Compound  Space group  Case  Functional  Remark  Result  lab value
amorphous In-Ga oxide (In:Ga = 1:1)  -  O atom (bonded to 1 In and 2 Ga; 2.67 Å from the defect) at an O vacancy holding one H (charge -1; as H on metal; the missing O was bonded to 1 In and 2 Ga; nearest metals Ga at 1.9 Å, Ga at 2.1 Å, In at 2.2 Å, In at 3.5 Å and Ga at 3.7 Å)  r²SCAN  such values missed their lab check; a learned potential made the glass; metals trap two of the electrons, and in HSE06 such forms are almost never as stable as charge +1  quadrupole coupling C_Q of ¹⁷O 4.42 MHz; field-gradient asymmetry η 0.37  -
the gas-phase reaction Sn(dmamp)2 + HF → SnF(dmamp) + Hdmamp  -  dmamp: 1-dimethylamino-2-methyl-2-propoxo  ωB97M-V//PBE0-D3(BJ)  not checked against measurements; the saddle lies below the separated products; the reactants first form a complex; the barrier from the reactants' complex may be much higher  activation enthalpy at 298 K (one step, from separated reactants) -31.3 kJ/mol; Gibbs energy of activation at 298 K and 1 bar (one step, from separated reactants) 13 kJ/mol; Gibbs energy of activation at 500 K and 1 bar (one step, from separated reactants) 45 kJ/mol; Gibbs energy of activation at 700 K and 1 bar (one step, from separated reactants) 77 kJ/mol  -
bare Mo(110)  -  (2,4-dimethylpentadienyl)(ethylcyclopentadienyl)ruthenium adsorbed, 1.12 nm² cell  r²SCAN+rVV10  crowded by its periodic images; the adsorbed molecule has a nearly broken bond  shortest distance from the molecule's Ru to the surface's Mo 2.34 Å; shortest distance from the molecule's C to the surface's Mo 2.22 Å; elongation of the molecule's most stretched Ru-C bond on adsorption 118 %; net Bader charge of the adsorbed molecule -2.35 e  -
interstitial O near the interface of amorphous HfO2 on amorphous In3GaZn2O8  -  0.9 Å into the amorphous HfO2 from interface 1, bonded to 2 Hf + 1 O at charge +1, bonded to 1 Hf + 1 In + 1 Zn at charge -2  HSE  one site in one model  net spin moment (charge state +1) 1 μB; length of the O atom's shortest bond, to O (charge state +1) 1.3 Å; intrinsic atomic orbital (IAO) charge of the O atom (charge state +1) -0.25 e; largest Hirshfeld spin of one atom, on O (charge state +1) 0.54 μB  -
WSi2  I4/mmm  (103) surface, C11b structure, 16.2 Å slab, relaxed in the 1×1 cell, cut between atomic planes 2.00 Å apart, with W and Si outermost on both sides  r²SCAN  -  work function 4.56 eV  WSi2 (I4/mmm): work function 4.7 eV (300 K)
reaction TiI4* + Al* → TiI3* + AlI* on Al-terminated γ-TiAl(110)  -  -  harmonic transition-state theory on RPBE//rev-vdW-DF2  may include the slab's own magnetism; DFT didn't follow the whole path  log10 of the backward rate constant in s⁻¹ (300 °C, per site at unit coverages) -6.1  -
HfO2  Pca21  C on O's site, charge +1, spin 1/2, on the O site with 4 Hf at a mean 2.18 Å, about C1 symmetry, nucleus: O with 3 Hf at 2.04 to 2.15 Å, 2.72 Å from the atom with the most spin  r²SCAN on HSE06 geometries  the electron may be partly the host's own  quadrupole coupling eQVzz/h of ¹⁷O 1.52 MHz; net spin on the atom (in its Voronoi cell) 0.036 electrons  -
the gas-phase reaction As(OiPr)3 + H2O → As(OH)(OiPr)2 + iPrOH  -  -  ωB97M-V//PBE0-D3(BJ)  not checked against measurements; the barrier from the reactants' complex may be much higher  activation enthalpy at 298 K (one step, from separated reactants) 95.0 kJ/mol; Gibbs energy of activation at 298 K and 1 bar (one step, from separated reactants) 144 kJ/mol; Gibbs energy of activation at 500 K and 1 bar (one step, from separated reactants) 178 kJ/mol; Gibbs energy of activation at 700 K and 1 bar (one step, from separated reactants) 211 kJ/mol  -
gaseous HfOCl2  -  name: dichlorooxohafnium  binary-encounter-Bethe (BEB) theory on Hartree-Fock orbitals with an ωB97M-V threshold  not checked against measurements; Hartree-Fock's electronic state may differ from DFT's  electron-impact ionization rate coefficient (Maxwellian electrons, kT = 2 eV) 1.5e-16 m³/s; electron-impact ionization rate coefficient (Maxwellian electrons, kT = 3 eV) 1.6e-15 m³/s; electron-impact ionization rate coefficient (Maxwellian electrons, kT = 5 eV) 1.3e-14 m³/s; electron-impact ionization rate coefficient (Maxwellian electrons, kT = 10 eV) 7.3e-14 m³/s  -
Si4O5N2 (amorphous)  -  reaction Si-O + HF → Si-F + H-O of one molecule with one Si-O bond, at one 1.59 Å bond picked as typical, with the attacked Si bonded to 4 O, and the leaving O to 2 Si at an angle of 128° to the bond  r²SCAN+rVV10  a learned potential made the glass  zero-point correction to the energy of the molecule beside the bond before it reacts (relative to the free gas and the empty glass) 0.08 eV  -
adsorbed SiO on the Mo–Si-terminated t-MoSi2(110) surface (t = tetragonal)  -  -  r²SCAN+rVV10//rev-vdW-DF2  the same calculation in rev-vdW-DF2 missed its lab check on binding energies  harmonic free energy of adsorption at 10 Pa (200 °C) -1.43 eV; harmonic free energy of adsorption at 10 Pa (300 °C) -1.17 eV; harmonic free energy of adsorption at 10 Pa (400 °C) -0.92 eV  -
amorphous MoO3 with 4.1 OH/nm² (model of the native oxide on Mo)  -  reaction O-H* + HfCp(OMe)3 → O-Hf(C5H5)(OMe)2* + MeOH (HfCp(OMe)3 = (cyclopentadienyl)trimethoxohafnium), 1.46 nm² cell, gas at 10 Pa  transition-state theory on rev-vdW-DF2//r²SCAN+rVV10  this method missed its lab check on sticking probabilities; an upper limit; from a constrained structure, not a true saddle; includes a rearrangement of the surface; one patch of a glass that a learned potential made; with estimated vibrations  Arrhenius activation energy of the reaction from the adsorbed state (250 °C) 0.77 eV; log10 of the rate constant of the reaction from the adsorbed state in s⁻¹ (250 °C) 6.2  -